Q: What does r2SCAN+SOC give for a Zn substitutional on As (Zn_As) (9-fold site) in hexagonal CaRh6As4 in P-6m2 (1 in 12) (remark: doubtful: it includes the strain energy of another functional's geometry)?
A: The substitution energy E_sub is 0.82 eV.